DFT results

Calculations on a (11-20)-oriented Ti4SiC2Sb surface (P-6m2) (7.8 Å film) with r2SCAN+SOC (remark: doubtful: it includes the strain energy of another functional's geometry) yield a surface energy σ of 1.90 J m-2. With r2SCAN, we obtain for a (001)-oriented BaNiGa2 surface (Cmcm) (7.1 Å film) a density of states within about 0.2 eV of the Fermi energy of 0.565 states/eV per atom. Calculations on Fe3Al5 (P4/mmm) with LDA yield a density of states within about 0.4 eV of the Fermi energy of 0.789 states/eV per atom. With HSE06, we obtain for the In(Hf)^0 defect (14-fold site) in Hf6PtIn2 (P-62m) (27-atom cell) a density of states within about 0.4 eV of the Fermi energy of 0.572 states/eV per atom. Calculations on a (311)-oriented fluorite-type AuIn2 surface (9.9 Å film) with MGGAC yield a work function of 4.49 eV. With PBEsol, we obtain for a neutral Zn-on-Sc antisite in ScZn2 (P6/mmm) (36-atom cell) a density of states within about 0.4 eV of the Fermi energy of 0.634 states/eV per atom. With HSE06, we obtain for the Ru(Ca) defect in K2NiF4-type Ca2SiO4 (1 in 10) (remark: doubtful: it includes the strain energy of another functional's geometry) a substitution energy E_sub of 7.16 eV. With PBEsol, we obtain for Zn4SbPN6 (Cm) an electron effective mass of 0.20 m₀. With MVS, we obtain for NaAlSe2 (I-42d) a reciprocal of the direction-averaged inverse hole effective mass of 0.725 m₀. With PET-OMAD-S (machine-learned potential), we obtain for a (100)-oriented KAg2SbSe4 surface (I-42m) (10.5 Å film) (remark: doubtful: the cells may differ in a second way, such as a distortion that only some of them made, so their differences needn't come from the stated change) a surface energy σ of 0.14 J m-2. With r2SCAN+D3(BJ)-ATM, we obtain for the N(O) defect (6-fold site) in Ac2O3 (P-3m1) (1 in 27) a net spin magnetization integrated over the cell of 1 μB and a highest spin moment of any atom of 0.853 μB. Calculations on La4AlInO (I4mm) with PBEsol yield a compression modulus of 56 GPa.